Computed values

An O atom (bonded to 2 Hf at 1.97 Å with an angle of 148°; 1.0 Å from the defect's centre; 2.6 Å into the amorphous HfO2 from the interface) at an O vacancy (charge +2; 2.7 Å into the amorphous HfO2 from the interface) in a stack of HfO2/Si(001) stack was studied in HSE (remark: one small model of the interface; includes a wider rearrangement of the stack; atoms move off their sites), where its ground-state intrinsic atomic orbital charge q_IAO of O equals -0.76 e.

Within HSE, a defect pair of tin at the gallium position and a nitrogen-site vacancy (Sn_Ga–V_N) in wurtzite GaN (lowest formation energy configuration for each q) (remark: not checked against measurements) is found to have a (+/0) level relative to the valence band maximum of 2.59 eV, a pressure coefficient of the energy separation from the VBM up to the (+1/0) level of -5 meV/GPa and a pressure coefficient of the (+1/0) transition level relative to the conduction band, as depth below the CBM of 43 meV/GPa.

The band of the bend of OH bonded to two Hf (the 2nd highest in wavenumber of 3 such; 3 modes per cell) at the reacting site before the step O-H* + MoO2Cl2 → O-MoO2Cl* + HCl on hydroxylated (001) surface of monoclinic HfO2 with 7.6 bridging OH groups per nm² (1.1 nm² surface cell) was studied in rev-vdW-DF2 (remark: not checked against measurements), where its IR intensity per cell from the dynamic dipole normal to the surface equals 55 km/mol.

Within r²SCAN, an extra B atom in amorphous Ta50N32O18 (relaxed from the largest voids, mean over sites) (remark: a learned potential made the glass) is found to have a net atomic charge of B from Bader analysis, saddle point of the easiest hop of 0.49 e, a B Bader volume in the transition state for the lowest-barrier migration hop of 7.1 Å^3, a local magnetic moment of B at the transition state of the lowest-barrier jump of 0 Bohr magnetons and a minimum B–neighbour separation at the saddle point of the most facile hop of 1.58 Å.

Si on Al's site next to Si on Al's site in wurtzite AlN (P63mc) (charge 0, C1 but nearly Cs symmetry) was studied in RPBE at r2SCAN's lattice, where its shortest Si–N bond length at the defect equals 1.723 Å and its average distance to 3 neighbouring N atoms from the defect Si whose closest N is further away equals 1.795 Å.

Within r2SCAN+rVV10 on rev-vdW-DF2 geometries, an ordered monolayer of the phosphonic acid C2H7O3P (R-PO(OH)2 → RPO3H* + H*, R = ethyl, H* on a surface anion) on bare ZnO(10-10) in the wurtzite structure (remark: not checked against measurements; a small difference, which magnifies errors; at one density or more, protons moved, so the layer isn't quite the equation's product) is found to have a differential reaction energy per molecule from 2.39 to 2.98 molecules/nm² (negative = favorable) of -3.7 eV.

Within optB88-vdW//rev-vdW-DF2, the reaction Mo(C6H6)2* → Mo(cyclo[CCHCHCHCHCH])(C6H6)* + H* on Mo(321) precovered with 6.6 CO per nm² (1.67 nm² cell) (remark: the same calculation in rev-vdW-DF2 missed its lab check on clean surfaces' barriers; it binds differently on the clean surface) is found to have a TS energy shift, covered minus clean surface, gas-referenced of 2.00 eV.

N on O's site next to Si on Al's site in rhombohedral LaAlO3 (R-3c) (charge +4, C1 symmetry, atom: the defect's N, with 2 O, 1 Si and 3 La as neighbours) was studied in r²SCAN, where its Einstein frequency along the stiffest axis (all other atoms fixed) equals 850 cm-1, its middle principal Einstein frequency of the atom with the rest of the lattice held fixed equals 666 cm-1 and its single-atom vibrational frequency in the softest direction with all other atoms frozen equals 549 cm-1.

The reaction Zr* + 4 F* + 4 C2H6(g) → Zr vacancy + Zr(C2H5)4(g) + 4 HF(g) at a top Zr atom (originally bonded to 6 F; already out on the surface, 6.4 Å from its lattice site) on fluorinated monoclinic ZrO2(-111) surface at a F coverage of 18.0 nm⁻² (restructured surface, 1.33 nm² supercell) was studied in rev-vdW-DF2//r2SCAN+rVV10 (remark: r2SCAN+rVV10 missed its lab check on which materials etch; the surface has many rebuilt forms, and lower ones may exist; the surface is metastable, as it has a lower form), where its net reaction energy per atom removed equals 12.10 eV.

the reaction Cu(hfac)(vtms)* → Cu(CF3C(O)CC(CF3)O)(vtms)* + H* on Al-terminated θ-CuAl2(001) precovered with 5.5 C2H5 per nm² (1.83 nm² cell, hfac: hexafluoroacetylacetonate, vtms: vinyltrimethylsilane, SiC5H12) was studied in harmonic transition-state theory on RPBE//rev-vdW-DF2 (remark: the surface itself rearranges; the layer rearranges into a higher form than its reference, and a lower one may exist; any barrier to entering the layer is left out; may be too fast, as any rise to the separated fragments isn't counted), where its log10 of the unblocked reaction probability per gas-surface encounter at 300 °C (no blocking by the layer) equals -64.5.

Within harmonic transition-state theory on r2SCAN+rVV10//rev-vdW-DF2, the reaction HI* → H* + I* on Co/Si-terminated CoSi(100) precovered with 6.0 I per nm² (supercell area of 1.17 nm²) (remark: the same calculation in rev-vdW-DF2 missed its lab check on clean surfaces' barriers; the slab's lower magnetic state isn't used) is found to have a log₁₀ of the forward rate constant kf (s⁻¹) at 200 °C of 5.6, a log₁₀ of the forward rate constant kf (s⁻¹) at 300 °C of 6.8, a log₁₀ of the forward rate constant kf (s⁻¹) at 400 °C of 7.7, a log10 of the reverse rate coefficient in s⁻¹ per surface site at 300 °C, for unit coverages of the reacting species of 6.3 and a log10 of the unblocked reaction probability per gas-surface encounter at 300 °C (no blocking by the layer) of -4.9.

Within rev-vdW-DF2//r2SCAN+rVV10, CoCp(CO)2 adsorbed on a free monolayer of WS2 (molecular adsorption, coverage 0.72 nm⁻²) (remark: not checked against measurements) is found to have an adsorption energy, negative when adsorption is favourable of -0.48 eV.

the transition state for gas-phase ligand exchange between Co(CH2CHCH2)(CO)3 and SiCl4 to give CoCl(CO)3 and SiCl3CH2CHCH2 (elementary step 2/2, S = 1 spin surface) was studied in ωB97X-D3(BJ), where its d(Si–C) for the bond formed by the reaction equals 1.93 Å and its Mayer bond order (MBO) of the Si–C bond created during the reaction equals 1.04.

Within ωB97M(2)//PBE0-D3(BJ), the gas-phase reaction CH2CCHCHCHCCH → CHCCHCHCHCCH + H is found to have a ΔrH(298 K) of 341.7 kJ/mol.

Zinc at the barium position (Zn_Ba) in rhombohedral BaTiO3 (R3m) was studied in r2SCAN with HSE06 band edges (remark: a further charge may be stable), where its minimum stable charge q_min equals 0.00 e.

Within HSE, gadolinium at the gallium position (Gd_Ga) in GaAl3P4 (P-43m) (ordered compound, μi set to the pure elements) (remark: the guest's 4f shell is frozen; not checked against measurements) is found to have a defect formation energy E^f for a mid-gap Fermi level of -0.28 eV, a lowest-formation-energy charge state at midgap of 0.00 e and an energy of formation for net charge 0 with the electron chemical potential at the VBM of -0.28 eV.

Within RPBE on r2SCAN geometries, an extra Si atom in amorphous Ta39Al14N47 (relaxed from the largest voids, mean over sites) (remark: the same calculation in r2SCAN missed its lab check; a learned potential made the glass; some hops end in hardly any well; single hops understate the barrier to diffusion) is found to have an energy barrier of the most facile single hop of 1.09 eV and an E_sol at the saddle point of the easiest hop, referenced to bulk Si of 2.70 eV.

[Pt(NH3)3(OH)]+ in water (sq. planar, 2S + 1 = 1) was studied in ωB97M-V/SMD//B3LYP-D4 with 12 explicit outer waters, where its total charge on the outer waters from IAO population analysis equals 0.03 e.

A defect pair of aluminum at the magnesium position and a magnesium-site vacancy (Al_Mg–V_Mg) in periclase (MgO) (charge +1, spin 1, about C2v symmetry, nucleus: Mg with 6 O at 2.05 to 2.14 Å, 2.14 Å from the atom with the most spin, mean of 4 alike) was studied in DD-PBE0 on HSE06 geometries (remark: the sign means little, as η is near 1), where its CQ(²⁵Mg) equals -3.05 MHz.

Within HSE06 on r2SCAN+rVV10 geometries, rock salt Al0.67Sc0.33N with Zn on 8.33% of the cation sites and Ti on 8.33% of the cation sites (stress-free, one quasi-random Al24Sc16Ti4Zn4N48 cell) (remark: the same calculation in r2SCAN+rVV10 missed its lab check) is found to have a relative energy with respect to the wurtzite phase of 71.0 meV per formula unit.

(dimethylamino)trimethylsilane (DMATMS) adsorbed on the bare GaSb(110) surface (molecular adsorption, coverage 0.63 nm⁻²) was studied in rev-vdW-DF2//r2SCAN+rVV10 (remark: the same calculation in r2SCAN+rVV10 missed its lab check), where its adsorption energy, negative when adsorption is favourable equals -0.77 eV.

substitutionally Si-doped MgZnO2 (Pmc21, 6.25% of Zn sites, 1.3×10²¹ cm⁻³) (neutral dopants arranged periodically in an ordered alloy, fixed undoped r2SCAN cell, without spin-orbit interaction) was studied in LAK on r2SCAN geometries (remark: the same calculation in HSE06 missed its lab check), where its calculated change in the gap between the host-like VBM and CBM on doping equals -0.107 eV.

Within DD-r2SCAN, Cu on Hf's site in HfSiO4 (I41/amd) (net spin 4 μB at charge +1 and 3 μB at charge 0) (remark: the same atoms are lower as another defect; the spin is unsure) is found to have a mass-weighted lattice relaxation ΔQ between the +1 and 0 charge states of 3.36 amu^½ Å and a maximum atomic displacement between charge states +1 and 0 of 0.24 Å.

Within LAK on r2SCAN geometries, InGaZnO4 (R3m) with V on 11.1% of the Zn sites (1.4×10²¹ cm⁻³) (crystal with Ga and Zn in separate layers, periodic array of neutral dopants, at the undoped r2SCAN lattice, no spin-orbit coupling) (remark: not checked against measurements) is found to have an EF relative to the CB edge (undoped host, rigid bands, equal number of added electrons) of 1.309 eV and a g(EF) of the undoped host in the rigid-band model at equal electron concentration of 2.1e+21 per eV per cm³.